## CdI2-type hafnium disulfide, P_S center
DD-RSH-CAM results
remark: this method missed its lab check on levels
ZPL (e⁻ capture at q = 0): 1.37 eV

## rhombohedral indium gallium zinc oxide (ZnInGaO4) in #160, Au_In center
HSE results
remark: a charge may not be stable
ZPL (e⁻ capture at q = +1): 1.55 eV
d_FC (electron capture, initial charge state +1): 1.26 eV
average phonon energy for electron capture in charge state +1: 53 meV
lower bound on the HR factor for electron capture at charge +1: 23.7
classical energy barrier to non-radiative electron capture by the defect in charge state +1: 0.02 eV

## beta-silicon nitride, Sc_Si center
DD-RSH-CAM results
remark: a lower state may be missing; this method missed its lab check on levels
ZPL (e⁻ capture at q = 0): 5.58 eV
d_FC (electron capture, initial charge state 0): 0.95 eV
average phonon energy for electron capture in charge state 0: 87 meV
lower bound on the HR factor for electron capture at charge 0: 11.0
classical energy barrier to non-radiative electron capture by the defect in charge state 0: 5.61 eV
PL band maximum ħω_max for radiative capture of a CBM electron in charge state 0: 4.63 eV

## tetragonal PTO in #99, Sb_Pb center
r2SCAN with HSE06 band edges results
remark: a charge may not be stable; this method missed its lab check on levels
zero-phonon line energy E_ZPL for capture of a hole by the defect with charge 0: 2.89 eV
E_rel (h⁺ capture at q = 0): 0.68 eV
average phonon energy for hole capture in charge state 0: 77 meV
HR factor S, lower limit (h⁺ capture, charge state 0): 8.8
ΔE_b (classical, nonradiative hole capture, q = 0): 1.78 eV
spectral width of the emission at room temperature (h⁺ capture, initial q = 0): 0.57 eV

## 4H-silicon carbide, Ir_Si center, Wyckoff 2b site, 4-fold coordinated by C, mean neighbour distance 1.89 Å
HSE results
zero-phonon line energy E_ZPL for capture of a hole by the defect with charge 0: 1.76 eV
E_rel (h⁺ capture at q = 0): 0.30 eV
average phonon energy for hole capture in charge state 0: 86 meV
HR factor S, lower limit (h⁺ capture, charge state 0): 3.5
ΔE_b (classical, nonradiative hole capture, q = 0): 1.79 eV
emission peak energy for radiative hole capture in charge state 0: 1.46 eV

## β-gallium(III) oxide in #12, Sr_Ga center, 4i Wyckoff site, 6 O neighbours, mean distance 2.00 Å
r2SCAN with HSE06 band edges + a polaron self-interaction correction results
remark: this method missed its lab check on levels
ZPL (e⁻ capture at q = 0): 2.85 eV
d_FC (electron capture, initial charge state 0): 1.12 eV
average phonon energy for electron capture in charge state 0: 58 meV
lower bound on the HR factor for electron capture at charge 0: 19.3
classical energy barrier to non-radiative electron capture by the defect in charge state 0: 0.66 eV
luminescence band width at room temperature for capture of an electron by the defect with charge 0: 0.67 eV

## monoclinic hafnia, H_O center, Wyckoff 4e, neighbour shell 3 × Hf + 1 × O, d_avg = 2.19 Å
DD-RSH-CAM results
remark: a charge may not be stable; this method missed its lab check on levels
zero-phonon line energy E_ZPL for capture of a hole by the defect with charge 0: 6.03 eV
E_rel (h⁺ capture at q = 0): 1.04 eV
average phonon energy for hole capture in charge state 0: 66 meV
HR factor S, lower limit (h⁺ capture, charge state 0): 15.8
ΔE_b (classical, nonradiative hole capture, q = 0): 5.98 eV
emission peak energy for radiative hole capture in charge state 0: 4.99 eV

## c-indium(III) oxide, Al_In center, 8a site, CN = 6 (O), d_avg = 2.18 Å
r2SCAN with HSE06 band edges + a polaron self-interaction correction results
remark: a charge may not be stable
ZPL (e⁻ capture at q = +1): 2.06 eV
d_FC (electron capture, initial charge state +1): 0.80 eV
average phonon energy for electron capture in charge state +1: 51 meV
lower bound on the HR factor for electron capture at charge +1: 15.5
classical energy barrier to non-radiative electron capture by the defect in charge state +1: 0.49 eV
luminescence band width at room temperature for capture of an electron by the defect with charge +1: 0.55 eV

## GeSi3 in P-4m2, Li on Si's site, an ordered alloy, on the 2g site with 2 Si + 2 Ge neighbours at a mean 2.38 Å
r2SCAN with HSE06 band edges results
remark: a charge may not be stable; this method missed its lab check on levels
zero-phonon line energy E_ZPL for capture of a hole by the defect with charge -1: 0.67 eV
E_rel (h⁺ capture at q = -1): 0.16 eV
average phonon energy for hole capture in charge state -1: 27 meV
HR factor S, lower limit (h⁺ capture, charge state -1): 5.8
ΔE_b (classical, nonradiative hole capture, q = -1): 0.43 eV
spectral width of the emission at room temperature (h⁺ capture, initial q = -1): 0.22 eV

## hexagonal gallium nitride, Mg_Ga center
DD-RSH-CAM results
remark: this method missed its lab check on levels
ZPL (e⁻ capture at q = 0): 2.95 eV
d_FC (electron capture, initial charge state 0): 0.59 eV
average phonon energy for electron capture in charge state 0: 58 meV
lower bound on the HR factor for electron capture at charge 0: 10.2
classical energy barrier to non-radiative electron capture by the defect in charge state 0: 2.36 eV
PL band maximum ħω_max for radiative capture of a CBM electron in charge state 0: 2.36 eV

## 2H-tungsten disulfide in #194, C_i center
HSE results
remark: a lower state may be missing; this method missed its lab check on levels
ZPL (e⁻ capture at q = 0): 0.90 eV
d_FC (electron capture, initial charge state 0): 0.50 eV
average phonon energy for electron capture in charge state 0: 28 meV
lower bound on the HR factor for electron capture at charge 0: 17.8
classical energy barrier to non-radiative electron capture by the defect in charge state 0: 0.08 eV
PL band maximum ħω_max for radiative capture of a CBM electron in charge state 0: 0.40 eV

## FeSi-type RuSi in P213, interstitial Zn
r2SCAN with HSE06 band edges results
remark: an unsure finite-size correction; a lower state may be missing; this method missed its lab check on levels
zero-phonon line energy E_ZPL for capture of a hole by the defect with charge +1: 0.42 eV
E_rel (h⁺ capture at q = +1): 0.06 eV
spectral width of the emission at room temperature (h⁺ capture, initial q = +1): 0.13 eV

## alpha-aluminum oxide in #167, Gd_Al center
r2SCAN with HSE06 band edges + a polaron self-interaction correction results
ZPL (e⁻ capture at q = +1): 6.84 eV
d_FC (electron capture, initial charge state +1): 1.60 eV
average phonon energy for electron capture in charge state +1: 84 meV
lower bound on the HR factor for electron capture at charge +1: 19.1
classical energy barrier to non-radiative electron capture by the defect in charge state +1: 4.30 eV
luminescence band width at room temperature for capture of an electron by the defect with charge +1: 0.90 eV

## zinc-blende AlAs in F-43m, Cr on Al's site
HSE results
remark: this method missed its lab check on levels
zero-phonon line energy E_ZPL for capture of a hole by the defect with charge -1: 1.06 eV
E_rel (h⁺ capture at q = -1): 0.19 eV
average phonon energy for hole capture in charge state -1: 36 meV
HR factor S, lower limit (h⁺ capture, charge state -1): 5.3
ΔE_b (classical, nonradiative hole capture, q = -1): 0.97 eV
emission peak energy for radiative hole capture in charge state -1: 0.86 eV

## monoclinic HZO (HfZrO4) in #4, W_Hf center, atomically ordered alloy
r2SCAN with HSE06 band edges results
zero-phonon line energy E_ZPL for capture of a hole by the defect with charge +1: 3.07 eV
E_rel (h⁺ capture at q = +1): 0.86 eV
average phonon energy for hole capture in charge state +1: 74 meV
HR factor S, lower limit (h⁺ capture, charge state +1): 11.6
ΔE_b (classical, nonradiative hole capture, q = +1): 1.43 eV
spectral width of the emission at room temperature (h⁺ capture, initial q = +1): 0.63 eV

## orthorhombic silicon carbodiimide nitride (Si2CN4) in #41, Zn_i center
r2SCAN with HSE06 band edges results
remark: a lower state may be missing
ZPL (e⁻ capture at q = +2): 2.95 eV
d_FC (electron capture, initial charge state +2): 1.32 eV
average phonon energy for electron capture in charge state +2: 69 meV
classical energy barrier to non-radiative electron capture by the defect in charge state +2: 0.51 eV
luminescence band width at room temperature for capture of an electron by the defect with charge +2: 0.76 eV

## ferroelectric orthorhombic zirconium dioxide, Cu_Zr center
r2SCAN with HSE06 band edges results
remark: this method missed its lab check on levels
ZPL (e⁻ capture at q = -1): 3.58 eV
d_FC (electron capture, initial charge state -1): 0.83 eV
average phonon energy for electron capture in charge state -1: 64 meV
lower bound on the HR factor for electron capture at charge -1: 13.0
classical energy barrier to non-radiative electron capture by the defect in charge state -1: 2.28 eV
luminescence band width at room temperature for capture of an electron by the defect with charge -1: 0.59 eV

## trigonal yttrium oxyfluoride, H_O center
r2SCAN with HSE06 band edges results
remark: the carriers may be the host's own; this method missed its lab check on levels
zero-phonon line energy E_ZPL for capture of a hole by the defect with charge -1: 5.50 eV
E_rel (h⁺ capture at q = -1): 1.50 eV
spectral width of the emission at room temperature (h⁺ capture, initial q = -1): 0.74 eV

## cubic dysprosia (Dy2O3) in #206, Mo_Dy center, 8a site, CN = 6 (O), d_avg = 2.28 Å
HSE results
ZPL (e⁻ capture at q = +2): 2.85 eV
d_FC (electron capture, initial charge state +2): 1.03 eV
average phonon energy for electron capture in charge state +2: 78 meV
lower bound on the HR factor for electron capture at charge +2: 13.2
classical energy barrier to non-radiative electron capture by the defect in charge state +2: 0.81 eV
PL band maximum ħω_max for radiative capture of a CBM electron in charge state +2: 1.82 eV

## rocksalt magnesium oxide, Sn_Mg center
r2SCAN with HSE06 band edges results
zero-phonon line energy E_ZPL for capture of a hole by the defect with charge 0: 4.36 eV
E_rel (h⁺ capture at q = 0): 1.21 eV
average phonon energy for hole capture in charge state 0: 76 meV
HR factor S, lower limit (h⁺ capture, charge state 0): 15.9
ΔE_b (classical, nonradiative hole capture, q = 0): 2.05 eV
spectral width of the emission at room temperature (h⁺ capture, initial q = 0): 0.75 eV

## monoclinic Al7InN8 in #8, Ru_Al center, ordered-alloy cell, site 4b, N coordination number 4, mean interatomic distance to these N atoms 1.90 Å
DD-RSH-CAM results
zero-phonon line energy E_ZPL for capture of a hole by the defect with charge 0: 2.83 eV
E_rel (h⁺ capture at q = 0): 0.78 eV
average phonon energy for hole capture in charge state 0: 78 meV
HR factor S, lower limit (h⁺ capture, charge state 0): 9.9
ΔE_b (classical, nonradiative hole capture, q = 0): 1.35 eV
emission peak energy for radiative hole capture in charge state 0: 2.05 eV

## α-GeTe in R3m, interstitial Ni
DD-RSH-CAM results
remark: a lower state may be missing; a charge may not be stable; this method missed its lab check on levels
ZPL (e⁻ capture at q = +2): 0.36 eV
d_FC (electron capture, initial charge state +2): 0.16 eV
average phonon energy for electron capture in charge state +2: 16 meV
lower bound on the HR factor for electron capture at charge +2: 9.9
classical energy barrier to non-radiative electron capture by the defect in charge state +2: 0.06 eV

## In3AlAs4 in P-43m, interstitial Cr, an ordered alloy
DD-RSH-CAM results
remark: a lower state may be missing; a charge may not be stable; this method missed its lab check on levels
ZPL (e⁻ capture at q = +2): 0.92 eV
d_FC (electron capture, initial charge state +2): 0.15 eV
average phonon energy for electron capture in charge state +2: 25 meV
lower bound on the HR factor for electron capture at charge +2: 6.2
classical energy barrier to non-radiative electron capture by the defect in charge state +2: 0.97 eV
PL band maximum ħω_max for radiative capture of a CBM electron in charge state +2: 0.77 eV

## α-aluminium fluoride in #167, Ta_Al center
r2SCAN with HSE06 band edges results
remark: an unsure finite-size correction
ZPL (e⁻ capture at q = +2): 5.78 eV
d_FC (electron capture, initial charge state +2): 1.58 eV
average phonon energy for electron capture in charge state +2: 87 meV
lower bound on the HR factor for electron capture at charge +2: 18.2
classical energy barrier to non-radiative electron capture by the defect in charge state +2: 2.79 eV
luminescence band width at room temperature for capture of an electron by the defect with charge +2: 0.90 eV